Computed values

Within PBEsol, the (10-10) surface of W2Co3Ni3 (R32) (3.9 Å film) is found to have a surface energy σ of 2.96 J m⁻².
Within rVV10, As substituting for Se (site 3 of 4) in Hf3TiSe8 (P2/m) (6.25% As) is found to have an electronic density of states near the Fermi level (within about 0.4 eV) of 0.245 states/eV per atom.
monoclinic Ti2Co3NiSi2Ge2 (C2) was studied in r2SCAN, where its theoretical density equals 6.732 g/cm^3, its mean nearest-neighbor separation equals 2.329 Å, its unit-cell edge length a equals 9.881 Å, its b-axis lattice constant equals 5.161 Å, its cell parameter along the c axis equals 5.153 Å and its angle β between the conventional lattice vectors a and c equals 90.08 deg.
Within r2SCAN, Co substituting for Al in beta1-Cu3Al (1-in-8 replacement) is found to have a unit-cell edge length a of 5.773 Å, an average distance from the impurity site to the 8 nearest atoms of 2.471 Å and a relative variation of the volume per atom of -0.492 %.
Within r²SCAN+D3(BJ)-ATM+SOC, Cs substituting for K (8-fold site) in tetragonal K3ZnF6 (I4/m) (1-in-9 replacement) is found to have a ΔE_sub of 0.00 eV.
Within r2SCAN, the (110) surface of SrLaCoH6 (F-43m) (10.3 Å film) (remark: doubtful: it includes the strain energy of another functional's geometry) is found to have a surface energy σ of 0.84 J m⁻².
monoclinic C3Sn3Si2 (Cm) was studied in r2SCAN, where its calculated electronic band gap equals 0.49 eV.
Within LDA, the (001) face of monoclinic TiNbSi4 (C2/m) (thickness t = 14.3 Å) (remark: doubtful: it includes the strain energy of another functional's geometry) is found to have a surface energy σ of 1.91 J m⁻².
Cl substituting for Se (4-fold site) in tetragonal Rh4InSe8 (I-4m2) (1-in-16 replacement) was studied in HSE06 (remark: doubtful: it includes the strain energy of another functional's geometry), where its ΔE_sub equals -0.78 eV.
Within HSE06+D3, a 2D sheet of CdI2-type calcium iodide (P-3m1) (layer count 4) is found to have a mean nearest-neighbor separation of 3.146 Å, a distance between the outermost atomic planes of 25.05 Å and a mean spacing of neighbouring layers of 7.179 Å.
Within PBEsol, a neutral Mg vacancy in Sr2MgAu4Si3 (P-4m2) (40-atom cell) is found to have an average outward breathing displacement of the defect's nearest neighbours of -0.139 Å and a maximum host-atom displacement Δr_max of 0.162 Å.
A neutral Ge interstitial in orthorhombic Ge5Si2C (Cmm2) (32-atom host supercell, chemical potentials taken from the elemental phases) was studied in PET-OMat-S (machine-learned potential), where its E_form equals 1.84 eV.
Pt substituting for Pd in cubic Ti6PdIn (Pm-3) (1-in-4 replacement) was studied in r²SCAN+rVV10, where its electronic density of states near the Fermi level (within about 0.4 eV) equals 1.157 states/eV per atom.
Ge substituting for In in InBi (P-6m2) (1 in 18) was studied in r²SCAN+SOC (remark: doubtful: the cells may differ in a second way, such as a distortion that only some of them made, so their differences needn't come from the stated change), where its electronic density of states near the Fermi level (within about 0.4 eV) equals 0.497 states/eV per atom.
The (11-20) face of rhombohedral RbBrF2 (R-3m) (thickness t = 6.8 Å) was studied in PBEsol, where its surface energy σ equals 0.14 J m⁻².
Within HSE06, the (010) surface of Ir2NiCu2Al5 (Amm2) (8.3 Å film) is found to have an electronic density of states near the Fermi level (within about 0.2 eV) of 0.293 states/eV per atom.